crystal; symmetry; system; functional; remark; result
amorphous In-Ga-Zn-O (In:Ga:Zn = 10:1:1); -; "O atom (bonded to 3 In and 1 Zn; 3.74 Å from the defect) at an O vacancy (charge +2; the missing O was bonded to 3 In and 1 Zn; nearest metals In at 2.5 Å, In at 2.5 Å, In at 2.6 Å, Zn at 2.7 Å and In at 3.3 Å)"; r²SCAN; "not checked against measurements; a learned potential made the glass; without the cell's charged background, about 0.2 eV higher per unit of positive charge; with the core hole its sign may differ"; "O 1s BE shift (initial state only) vs. mean O BE of the defect-free film 0.38 eV; initial-state ΔBE(O 1s) vs. the same atom without the defect 0.11 eV"
reaction Ru(CH3)Cp(CO)2* + O* → Ru(CH2)Cp(CO)2* + OH* on Ru(0001); -; -; r2SCAN+rVV10//rev-vdW-DF2; the same calculation in rev-vdW-DF2 missed its lab check; barrier height from the separately adsorbed reactants 1.38 eV
Mg impurity at the bcc-Mo Σ13(431)[-111] STGB; -; area per solute atom of 1.01 nm²; r²SCAN; this method missed its lab check; energy change on moving the solute from a substitutional site in bulk Mo to the most stable segregation site -0.44 eV
bare Cu(111) surface; -; "reaction IMe → C5H7N2* + H* (by C-H scission; IMe = 1,3-dimethylimidazol-2-ylidene), 0.88 nm² of surface per supercell"; r2SCAN+rVV10; -; "C–H separation at the saddle point for the bond that breaks 1.64 angstrom; minimum possible magnitude of the transition state's imaginary frequency 1040 cm⁻¹; zero-point energy correction to the transition-state energy relative to the separated reactants -0.16 eV"
beta-Ga2O3; C2/m; F on O's site next to a vacancy of Ga, charge -2, on the Ga site with 4 O at 1.84 to 1.87 Å, the Ga site with 4 O at 1.84 to 1.87 Å, the Ga site with 4 O at 1.84 to 1.87 Å and the O site with 3 Ga at 1.84 to 1.94 Å, atom: F with 2 Ga at 1.96 Å and 1 O at 2.55 Å, part of the defect; r2SCAN ΔSCF; such values missed their lab check, which had only other elements; "F 1s core-level shift with respect to F_O in the +1 charge state -1.94 eV; initial-state contribution to the F 1s core-level shift relative to substitutional F on the O site in charge state +1 -2.09 eV; F 1s XPS shift due to final-state effects (referenced to fluorine substituting for oxygen in the +1 charge state) 0.15 eV"
zirconium disilicide; Cmcm, orthorhombic; off-center substitutional F at the Si site, Si (4c), 1NN: Si, 2.39 Å; PBEsol + defect scattering theory; "not checked against measurements; another form has nearly the same energy"; Tr(Δρ_0)/(3c) (c → 0) 44.8 μΩ cm per at.%
an O vacancy holding two H in amorphous InGaZnO4 of low density (5.53 g/cm³); -; mean over sites; DD-PBE0; "a learned potential made the glass; not checked against measurements"; "charge-state transition level (2+/0) under the CBM 0.14 eV; E_C − ε(+2/0) after any downhill hop in each charge state 0.14 eV"
tetragonal tin monoxide; -; cobalt dopant on a tin site; r2SCAN+rVV10 with HSE06 band edges; this method missed its lab check; only stable charge state q 0.00 e
amorphous HfO2 with 6.7 OH per nm², after adsorbing 1.7 HF per nm²; -; 1.20 nm² cell; HSE06//r2SCAN+rVV10; "a rebuilt layer, which a real surface needn't reach; one patch of a glass that a learned potential made"; ΔV_vac relative to the unmodified surface, referenced to the bulk-like potential in the slab interior 0.34 eV
OH on S's site in free-standing monolayer GaS; -; -; HSE; not checked against measurements; formation energy when neutral (from O2 gas, H2 gas and α-S) -0.07 eV
SiO2 (amorphous, Si:OH = 6:1, model formula Si36O75H6); -; reaction Si-O + HCl → Si-Cl + H-O of one molecule with one Si-O bond, single reaction site picked for a low TS: breaking bond 1.61 Å, first shell of attacked Si 4 O, first shell of leaving O 2 Si, angle at leaving atom 140°; r2SCAN+rVV10; "this method missed its lab check on reaction energies; the glass is a bond-switching model"; energy of the product minus that of the free molecule plus the empty glass 0.33 eV
CH2CH(CH2)O adsorbed on the Ir(211) surface; -; -; optB88-vdW//rev-vdW-DF2; the same calculation in rev-vdW-DF2 missed its lab check; E_form (ref. CH4(g), H2O(g), H2(g)) 2.01 eV
amorphous In-Zn mixed oxide with a molar In-to-Zn ratio of 1:3; -; mean spectrum of 8 random O atoms, quenched sample no. 4, free of defects, convolved with a 1 eV broadening function, energies calibrated on the observed peak of ZnO; LAK with a full core hole on r2SCAN geometries; "not checked against measurements; a learned potential made the glass"; O K-edge XAS cross section at the maximum of the sole peak 1.03 Mb
polar orthorhombic (Pca21) Hf0.5Zr0.5O2 with Ce on 6.25% of the cation sites; -; (111) film at +1% biaxial strain, one quasi-random Hf15Zr15Ce2O64 cell, uniform polarization reversal through the tetragonal structure; r²SCAN; "the same calculation in r2SCAN+rVV10 missed its lab check; real films switch at far lower fields"; "ideal coercive field from the steepest point of the switching energy profile, forward 11.6 MV/cm; theoretical intrinsic coercivity from the steepest slope of the polarization-reversal path, backward 11.3 MV/cm"
TiN(001)/a-Al2O3/TiN(001) stack with 5.2 extra O atoms per nm²; -; "O atom (bonded to 4 Al at 1.79 to 2.16 Å; 3.9 Å into the amorphous Al2O3 from the electrode's outer plane) in a stack"; r2SCAN ΔSCF; "atoms' shifts narrowly missed their lab check; one small model of the interface; the stack has a lower, rebuilt form; the shift's zero is unsure by a few tenths of an eV"; O 1s XPS chemical shift referenced to the average binding energy of amorphous Al2O3 sites 3 to 5.5 Å from the metal 1.02 eV
GeH4 on amorphous Al2O3 with 7.2 OH/nm²; -; molecularly adsorbed at 0.90 per nm²; rev-vdW-DF2//r2SCAN+rVV10; "not checked against measurements; one small patch, and a learned potential made the glass; the surface is metastable, as it has a lower form"; E_ads (negative for stable adsorption) -0.33 eV
AlMe2(OiPr) adsorbed on bare bixbyite In2O3(111); -; coverage 0.56 per nm², intact; rev-vdW-DF2//r2SCAN+rVV10; "not checked against measurements; counts from the monomer, though the vapour can be largely dimers; at best metastable, as a reacted form is lower in r2SCAN+rVV10"; E_ads (negative for stable adsorption) -2.77 eV
bare TiN(100); -; ordered monolayer of the carboxylic acid C5H10O2 (R-COOH → RCOO* + ½ H2, R = butyl), 3.74 molecules per nm², 1 per cell; rev-vdW-DF2; "this kind of calculation missed its lab check; such tilts were far too large"; tilt angle of the tails relative to the surface normal 57 deg
reaction of HCl with SiF3(OSiH3) in water to give SiF3Cl and SiH3(OH); -; in pure water, 1 M undissociated molecules, continuum solvation only; PBE0-D3(BJ)/SMD//B3LYP-D4; checked against only a few measurements; reaction Gibbs energy Δ_rG at 25 °C 29.7 kJ mol⁻¹
the gas-phase reaction Zr(SiH3)(OMe)3 → Zr(OMe)3 + SiH3; -; -; CCSD(T)//PBE0-D3(BJ); not checked against measurements; bond dissociation enthalpy (BDE) at 298 K 258.2 kJ mol⁻¹
In-terminated InP(001)/Al2O3 heterostructure; -; "O atom (bonded to 2 Al at 1.81 to 1.85 Å and 1 In at 2.14 Å; 0.7 Å into the amorphous Al2O3 from the interface) in a stack"; HSE06 ΔSCF; "atoms' shifts narrowly missed their lab check; one small model of the interface"; O 1s BE shift (reference: mean peak position inside the amorphous Al2O3 film) -0.39 eV
layered hexagonal phase of ZnO containing lithium at 4.17% and indium at 4.17% of the cation sites, constrained to stay flat; -; σ = 0, single SQS configuration, Zn44Li2In2O48; r2SCAN+rVV10; -; "average effective coordination number of Zn 4.4; average first-shell bond length of Zn 2.023 angstrom; average effective coordination number of Li 4.1; average first-shell bond length of Li 2.039 angstrom; average effective coordination number of In 4.9; average first-shell bond length of In 2.101 angstrom"
N vacancy in the near-interface region of Si3N4 on polar-face GaN; -; 1.4 Å into the amorphous Si3N4 from interface 2, the N face, (000-1), of GaN against Si3N4, total charge +1, reaction: the N vacancy + H2 → 2 H on its cations; r²SCAN; "one path at one site in one model; the bonds that change differ from those named; not checked against measurements"; activation energy of the reverse reaction 1.14 eV
β-Si3N4(0001) with 6.0 F and 6.0 NH per nm²; -; "band of the bend of NH bonded to two Si (mixed with the antisymmetric Si-N stretch of NH bonded to two Si; 9 modes per cell), computational cell 1.5 nm² in area"; r2SCAN+rVV10; not checked against measurements; integrated IR absorption intensity per cell, polarised along the surface normal 180 km/mol